Calculations on a Ga atom (bonded to 4 O; 3.42 Å from the defect) at an O vacancy holding one H (charge +1; as H on metal; the missing O was bonded to 1 Ga and 2 Zn; nearest metals Zn at 1.9 Å, Zn at 2.1 Å, Ga at 2.1 Å, Zn at 2.8 Å and In at 3.3 Å) in InGaZnO4 in the amorphous phase with r²SCAN (remark: such values missed their lab check; a learned potential made the glass; includes a lasting rearrangement of the glass) yield a gallium-71 quadrupolar coupling C_Q of -28.8 MHz and a η (EFG) of 0.57.